Compound & Space group & Case & Theory & Remark & Result \\
\hline
AgZnGaTe₃ & Cm & (010)-oriented surface, 6.5 Å film & r2SCAN meta-GGA & - & VBM depth below vacuum 5.4 eV \\
MgY3C & Pm-3m & - & HSEsol & - & electronic density of states near the Fermi level (within about 0.4 eV) 0.759 states/eV per atom \\
WPd8 & I4/mmm & (110) surface, 17.4 Å film & DFT (PBEsol) & - & surface energy γ 1.8 J/m² \\
W3ReSSe7 & P1 & Sc substituting for W (next to 2 S and 4 Se), 1 in 6 & optB88-vdW & - & electronic density of states near the Fermi level (within about 0.4 eV) 0.411 states/eV per atom \\
Y3FeAl3Sn2 & P-62m & neutral Fe-on-Sn antisite, 27-atom cell & r2SCAN meta-GGA & - & average nearest-neighbor outward relaxation at the defect site -0.166 Å; displacement d_max of the most displaced host atom 0.222 Å \\
BaSr₂Zn & P4/mmm & - & DFT (PBEsol) & - & average volume per atom 41 A^3/atom \\
NpH3 & P-3m1 & - & PBEsol+D3(BJ)-ATM & - & electronic density of states near the Fermi level (within about 0.4 eV) 1.086 states/eV per atom; maximum site-projected spin moment 2.738 Bohr magnetons \\
YCu₄Al₂ & I4/mmm & - & PET-OMat-S (machine-learned potential) & - & average volume per atom 15 A^3/atom \\
MnCo₂Al₃ & P4/mmm & (110)-oriented surface, 6.0 Å film & HSE12s & - & magnetic moment per atom 1.2 μ_B/atom \\
Ag₃BrI₂ & Imm2 & (010)-oriented surface, 6.7 Å film & HSE06 hybrid DFT & doubtful & calculated minimum vertical band gap 3.108 eV \\
YZnAsO & R-3m & - & SOGGA & - & conduction-band effective mass 0.31 m₀ \\
Hf₂ZrS₃Se₃ & P31m & - & HSE06+D3 & - & average volume per atom 24 A^3/atom \\
Co₅Si & P4/mmm & (101)-oriented surface, 9.9 Å film & mBEEF & - & magnetic moment per atom 1.2 μ_B/atom \\
Mo₂GaC & R3m & (11-20)-oriented surface, 4.5 Å film & HSE12 & - & electronic density of states near the Fermi level (within about 0.2 eV) 0.263 states/eV per atom \\
SrMgHfPt2 & I-4m2 & Pd substituting for Pt, 1 in 10 & HSE06 hybrid DFT & - & electronic density of states near the Fermi level (within about 0.4 eV) 0.507 states/eV per atom \\
RuSn & Cmmm & - & DFT (PBEsol) & - & lattice parameter along the a axis 5.561 Å; unit-cell parameter b 9.629 Å; c lattice constant 4.323 Å; crystallographic density Dx 9.459 g/cm^3; average nearest-neighbor distance ⟨dNN⟩ 2.707 Å; average bond length from Ru to its 10 closest atoms 2.745 Å \\